Calculated properties

Within DFT (LDA), a parallel bilayer of GeI2 sliding from AbC AbC to AbC BcA stacking (sites lettered from the bottom, anions in capitals) (remark: not checked against measurements) is found to have a lattice const. (fixed to the 1L value) of 4.137 Å, an Eb for sliding from AbC AbC stacking of 21.49 meV per unit cell, an area-normalized sliding barrier from AbC AbC stacking of 1.450 meV/Å^2, a ΔE_slide out of AbC BcA stacking of 12.43 meV per unit cell and a peak interlayer shear stress (AbC AbC start) of 294 MPa.

a parallel bilayer of MgBr2 on HfSe2 sliding from AbC AbC to AbC BcA stacking (sites lettered from the bottom, anions in capitals, strained to a common lattice) was studied in rev-vdW-DF2 (remark: not checked against measurements), where its a equals 3.769 Å, its change in the vacuum-to-vacuum electric potential difference, top minus bottom equals -51.2 mV and its switchable 2D polarisation (half the magnitude of the change in vertical dipole per unit area) equals 0.227 pC/m.

6L WSe2 stacked AbA CaC AbA CaC AbA BcB (stacking sequence read from the bottom up, capital letters denote anions) was studied in rev-vdW-DF2 (remark: not checked against measurements), where its lattice const. (fixed to the 1L value) equals 3.299 Å, its Δφ (electrostatic potential in vacuum, above minus below) equals -53.7 mV and its vertical electric polarisation P_2D (upwards taken as positive) equals -0.475 pC/m.

a bilayer of α-In2Se3-type Al2Te3 (fourfold side down) sliding from AbBcA BaAcB to AbBcA CbBaC stacking (stacking sequence read from the bottom up, capital letters denote anions) was studied in r²SCAN+rVV10, where its lattice const. (fixed to the 1L value) equals 4.085 Å.

an α-In2Se3-type monolayer of Ga2SSe2 (Se-Ga-S-Ga-Se from the bottom) (relaxed from a polar start, fourfold metal below and sixfold above) was studied in DFT (LDA) (remark: not checked against measurements), where its a equals 3.691 Å, its thickness between the outermost atomic planes equals 6.06 Å, its z of the middle anion minus the mean metal z equals 0.357 Å, its vertical electric polarisation P_2D (upwards taken as positive) equals -11.85 pC/m and its vacuum-to-vacuum electrostatic potential step (top minus bottom) equals -1.338 V.

Within DFT (LDA), a parallel bilayer of H-WTe2 on PtS2 sliding from AbC AbA to AbC BcB stacking (stacking notation starts at the bottom, capitals mark anions, common in-plane lattice imposed on the layers) (remark: not checked against measurements) is found to have an a of 3.496 Å, a change in the vacuum-to-vacuum electric potential difference, top minus bottom of -90.3 mV, a switchable 2D polarisation (half the magnitude of the change in vertical dipole per unit area) of 0.400 pC/m, a sliding barrier (out of AbC BcB stacking) of 36.21 meV per unit cell, a sliding barrier per area (out of AbC BcB stacking) of 3.420 meV/Å² and a sliding barrier (out of AbC AbA stacking) of 16.76 meV per unit cell.

Within DFT (LDA), a 6-layer stack of MoS2 in AbA BcB CaC AbA BcB AbA stacking (sites lettered from the bottom, anions in capitals) (remark: not checked against measurements) is found to have a lattice const. (fixed to the 1L value) of 3.120 Å, a Δφ (electrostatic potential in vacuum, above minus below) of -249.5 mV and a vertical electric polarisation P_2D (upwards taken as positive) of -2.209 pC/m.

a bilayer of ZrSSe (Se-Zr-S from the bottom) on GaSe sliding from AbbA BcA to AbbA CaB stacking (stacking notation starts at the bottom, capitals mark anions, common in-plane lattice imposed on the layers) was studied in rev-vdW-DF2 (remark: not checked against measurements), where its a equals 3.748 Å, its change in the vacuum-to-vacuum electric potential difference, top minus bottom equals 119.0 mV and its switchable 2D polarisation (half the magnitude of the change in vertical dipole per unit area) equals 0.527 pC/m.

an antiparallel bilayer of CdI2-type ZnCl2 on HfS2 sliding from AbC AcB to AbC BaC stacking (stacking notation starts at the bottom, capitals mark anions, common in-plane lattice imposed on the layers) was studied in rev-vdW-DF2 (remark: not checked against measurements), where its a equals 3.591 Å, its change in the vacuum-to-vacuum electric potential difference, top minus bottom equals -39.2 mV, its switchable 2D polarisation (half the magnitude of the change in vertical dipole per unit area) equals 0.173 pC/m and its maximum interlayer shear stress for sliding out of AbC AcB stacking equals 296 MPa.

Within r²SCAN+rVV10, AgLaP2S6 monolayer, CuInP2S6 structure type (polar-start relaxation, P pointing down) (remark: another form is lower than the polar one) is found to have an a of 6.407 Å.

Within rev-vdW-DF2, a bilayer of GaSe-type Ga2SSe (S-Ga-Ga-Se from the bottom) on H-MoTe2 sliding from AbA BaaB to AbA CbbC stacking (stacking notation starts at the bottom, capitals mark anions, common in-plane lattice imposed on the layers) (remark: not checked against measurements) is found to have an a of 3.603 Å, a change in the vacuum-to-vacuum electric potential difference, top minus bottom of -1.6 mV and a switchable 2D polarisation (half the magnitude of the change in vertical dipole per unit area) of 0.007 pC/m.

Within DFT (LDA), an antiparallel bilayer of MgCl2 on SnS2 sliding from AbC AcB to AbC BaC stacking (sites lettered from the bottom, anions in capitals, strained to a common lattice) (remark: not checked against measurements) is found to have an a of 3.598 Å, a change in the vacuum-to-vacuum electric potential difference, top minus bottom of 7.6 mV, a switchable 2D polarisation (half the magnitude of the change in vertical dipole per unit area) of 0.033 pC/m, a sliding barrier out of AbC AcB stacking of 11.30 meV per unit cell, an Eb per area for sliding from AbC AcB stacking order of 1.008 meV/Å^2 and a sliding barrier out of AbC BaC stacking of 10.42 meV per unit cell.

Within optB86b-vdW, a bilayer of GaSe-type GaInS2 (S-In-Ga-S from the bottom) on ZrS2 sliding from AbC AccA to AbC BaaB stacking (stacking notation starts at the bottom, capitals mark anions, common in-plane lattice imposed on the layers) (remark: not checked against measurements) is found to have an a of 3.688 Å, a change in the vacuum-to-vacuum electric potential difference, top minus bottom of -40.0 mV, a switchable 2D polarisation (half the magnitude of the change in vertical dipole per unit area) of 0.177 pC/m and a max. interlayer shear stress leaving AbC AccA stacking of 349 MPa.